Simulation summary

## tetragonal CrSrF4 (I4/mcm), S incorporated on the F sublattice (SF), 1 out of 16
LDA+U results
net magnetic moment of the simulation cell (spin only): 15 μB
largest atomic spin magnetic moment: 3.804 μB

## InLiI4O12, Ge incorporated on the I sublattice (GeI) (site 2 of 2) in a sheet, 1 out of 8
PBEsol+U results
net magnetic moment of the simulation cell (spin only): 1 μB
largest atomic spin magnetic moment: 0.391 μB